Compound & Symmetry & Functional & ⟨d$_{NN}$⟩ (Al site, 2-fold coordination) [Å] \\
\hline
AlIn$_3$N$_2$As$_2$ & Cm & r2SCAN meta-GGA & 1.913 \\